Computed values

r2SCAN gives B1 Ni1 Te3 (No. 148) a crystallographic density D<sub>x</sub> of 6.33 g/cm3, an energy relative to the most stable decomposition products of 66 meV atom⁻¹, an E<sub>coh</sub> per atom of 3.60 eV/atom and an electronic density of states at the Fermi level N(E<sub>F</sub>) of 0.13 per eV per atom.
r2SCAN+rVV10 gives ScAg3GaBi3 (P3m1) an average volume per atom of 24 Å³/atom.
r2SCAN+U gives O6 Si1 V2 (No. 14) an average volume per atom of 12 Å³/atom.
r2SCAN predicts that Al3 Cd1 Sb5 (No. 4) has a crystallographic density D<sub>x</sub> of 4.68 g/cm3, an energy relative to the most stable decomposition products of 5 meV atom⁻¹ and an E<sub>coh</sub> per atom of 2.93 eV/atom.
r2SCAN+DMFT at 600 K with a fixed double counting, paramagnetic predicts that Lu4FeCo3C4 (P-4m2) (double counting: fixed, bands: r2scan, kelvin: 600) has an E<sub>g</sub> (DMFT, paramagnetic) of 0.0 eV, a largest dynamically screened local magnetic moment along a single axis in the paramagnetic phase (DMFT) of 1.01 μ_B and a maximum instantaneous local moment along a single axis (DMFT) of 1.94 μ_B.
the RPA on a reaction (on r2SCAN's orbitals) predicts that Cu1 In1 Mg2 Se4 (No. 8) has an exothermicity of O<sub>2</sub> uptake (RPA) of 7.04 eV per molecule.
r2SCAN gives Cr3 Ga1 (No. 223) a modulus of rigidity (G) of 71 GPa and a Young's modulus E of 169 GPa.
PBEsol+DMFT at 600 K with a fixed double counting, paramagnetic predicts that C2 Mn4 Mo1 (No. 15) (double counting: fixed, bands: pbesol, kelvin: 600) has an E<sub>g</sub> (DMFT, paramagnetic) of 0.0 eV, a largest dynamically screened local magnetic moment along a single axis in the paramagnetic phase (DMFT) of 2.40 μ_B and a maximum instantaneous local moment along a single axis (DMFT) of 2.97 μ_B.
r2SCAN predicts that Hf2 N1 Ni5 (No. 6) (remark: the magnetic order is undecided) has a magnetic moment per atom of 0.1 Bohr magnetons per atom.
r2SCAN predicts that Mn1 Si2 (No. 12) has a heat of formation of -0.1 eV/atom.
r2SCAN gives Cu1 Pd5 V2 (No. 65) a maximum magnetic moment on an individual atom of 1.76 μ_B, a saturation magnetization of 0.02 T, an abs(P(E<sub>F</sub>)) of 2 % and an E(lowest non-FM order) − E(FM) of -92 meV per magnetic atom.
r2SCAN+rVV10 predicts that As2 Ir1 Mg1 Se6 (No. 29) has a crystallographic density D<sub>x</sub> of 6.54 g/cm3, an energy relative to the most stable decomposition products of 92 meV atom⁻¹ and an E<sub>coh</sub> per atom of 3.61 eV/atom.